Calculated properties

At the r²SCAN ΔSCF on r²SCAN+rVV10 geometries level, an As atom (bonded to 3 H, and to Ge of the surface) of intact adsorbed AsH3 on bare Ge(100), with buckled dimers (p(2×2)) (coverage 0.78 per nm²) (remark: its lab check passed, but had no case like this; its calibration, in a metal, may not carry over; at best metastable, as a reacted form is lower) shows a BE(As 3d5/2) relative to E_vac of the surface prior to adsorption (single-line experimental calibration) of 48.26 eV. According to binary-encounter-Bethe (BEB) theory on G0W0 levels//ωB97X-D3(BJ), gaseous SeCl4 (name: selenium tetrachloride) (remark: not checked against measurements) has an electron-impact total ionization cross section (TICS) at 12 eV of 0.507 Å², an electron-impact total ionization cross section (TICS) at 15 eV of 2.83 Å², an electron-impact total ionization cross section (TICS) at 20 eV of 7.19 Å², an electron-impact total ionization cross section (TICS) at 30 eV of 12.9 Å², an electron-impact total ionization cross section (TICS) at 50 eV of 17.3 Å² and an electron-impact total ionization cross section (TICS) at 70 eV of 17.8 Å². At the r²SCAN+rVV10//rev-vdW-DF2 level, SiH3SiH2SiH2 on the Si-terminated (111) surface of NiSi2 precovered with 8.7 Cl/nm² (1.15 nm² cell) (remark: the same calculation in rev-vdW-DF2 missed its lab check on clean surfaces; the surface itself rearranges; the layer rearranges into a higher form than its reference, and a lower one may exist) shows a formation energy ΔEf with respect to gaseous SiH4 and H2 of 0.67 eV. According to DFT (r2SCAN), Mg-for-W substitution at the (211) twin boundary in C11b WSi2 (substituting on the most open W site, one solute atom per 0.85 nm²) (remark: not checked against measurements) has an energy change on moving the solute from a substitutional site in bulk WSi2 to the segregation site of -0.61 eV. According to LAK ΔSCF on r²SCAN geometries, an O atom (neighbours Ga at 1.84 Å (which has 4 O), Ga at 1.89 Å (3 O), Zn at 2.05 Å (4 O); 2.44 Å from the defect) at an O vacancy (charge 0; the missing O was bonded to 2 Ga and 1 Zn; nearest metals Ga at 1.4 Å, Ga at 1.7 Å, Zn at 2.1 Å, Ga at 3.5 Å and Ga at 3.8 Å) in amorphous Ga-Zn-O with Ga:Zn = 2:1 (remark: not checked against measurements; a learned potential made the glass) has an O 1s core-level binding energy shift relative to the O average in the defect-free film of -0.31 eV. According to rev-vdW-DF2, Mo(PF3)6(ads) on PF3-precovered Mo(110) with a PF3 areal density of 1.7 × 10^14 cm⁻² (1.75 nm² cell) (remark: this method missed its lab check on clean surfaces) has an adsorption energy, with more negative values meaning stronger binding of -0.61 eV and an adsorption energy relative to that on the clean surface (positive = destabilized) of -0.17 eV. According to HSE06 (relaxed in HSE06), self-trapped holes (a peroxide at charge +2) in amorphous In-Zn oxide (In:Zn = 5:1) (remark: a learned potential made the glass; not checked against measurements, and a related check on crystals missed) has a standard deviation over sites at the top of the valence band of the effective correlation energy U of 0.81 eV. At the ωB97X-D3(BJ) level, the transition state for the gas-phase ligand-exchange reaction SiHCl2CH3 + Al(CH3)3 → SiCl2(CH3)2 + AlH(CH3)2 (singlet path) shows a d(Al–H) of the forming bond of 1.68 Å and a Mayer bond order (MBO) of the Al–H bond being formed of 0.41. At the rev-vdW-DF2 level, the elementary step *MoO2I2 → *MoOI2 + *O on tetragonal-phase MoSi2(110) with mixed Mo/Si termination (remark: this method missed its lab check; it probably has a faster way to split; no saddle, as the path falls straight to the products) shows a barrier along the proposed path, relative to the adsorbed reactant of 0.15 eV and an E_max of the proposed path vs. gas-phase reactant of -4.32 eV. According to DFT (r2SCAN), an H atom (neighbours Ga at 1.53 Å (which has 3 O), In at 2.32 Å (6 O); nearest O at 2.26 and 2.78 Å) at interstitial H (charge -1; as H on metal; nearest metals Ga at 1.5 Å, In at 2.3 Å, Ga at 3.4 Å, Ga at 3.7 Å and Zn at 3.8 Å) in amorphous In-Ga-Zn oxide (In:Ga:Zn = 3:2:1) (remark: such values missed their lab check, which had only other elements; a learned potential made the glass; usually not the lowest form at this charge; includes a lasting rearrangement of the glass) has a ²H NMR quadrupolar coupling parameter C_Q of 0.087 MHz and a η (EFG) of 0.11. At the LAK on r²SCAN geometries level, a Ga atom (bonded to 5 O; 3.90 Å from the defect) at an O vacancy holding one H (charge -1; as H on metal; the missing O was bonded to 3 Ga; nearest metals Ga at 1.6 Å, In at 2.2 Å, Ga at 2.3 Å, Ga at 2.9 Å and Ga at 3.4 Å) in amorphous In-Ga-O with In:Ga = 1:2 (remark: such values missed their lab check; a learned potential made the glass; metals trap two of the electrons, and in HSE06 such forms are almost never as stable as charge +1) shows a C_Q (e²qQ/h) of ⁷¹Ga of 13.7 MHz. According to harmonic transition-state theory on optB88-vdW//rev-vdW-DF2, the reaction Ru(cymene)(tmm)* → Ru(cyclo[C(CH(CH3)2)CHCHC(CH2)CHCH])(tmm)* + H* on Ru(0001) precovered with 1.9 tmm per nm² (1.59 nm² cell, cymene: p-cymene, tmm: trimethylenemethane) (remark: the same calculation in rev-vdW-DF2 missed its lab check on clean surfaces' barriers; the barrier may be too high, as the path starts above the reactants' lowest state; any barrier to entering the layer is left out; may be too fast, as any rise to the separated fragments isn't counted) has a log10 of the reactive uptake coefficient at 300 °C, excluding site blocking by the layer of -3.5.